Computed values

| formula | case | method | remark | segregation energy from its most stable site in bulk Rh (negative if bound) [eV] |
|---|---|---|---|---|
| grain boundary diffusion of Bi along the Σ5 (310)[001] symmetric tilt grain boundary in fcc Rh | - | DFT (PBEsol) | the same calculation in r2SCAN missed its lab check | -1.27 |
| C diffusion along the coincident-site Rh(111)/TaN(0001) heterointerface (N-terminated, WC-type TaN) | lattices matched 16:13 by surface cells, in-plane rotation 13.9°, TaN lattice strained to fit by 1.5% and 1.5% | DFT (PBEsol) | the same calculation in r2SCAN missed its lab check; an idealized interface | -0.18 |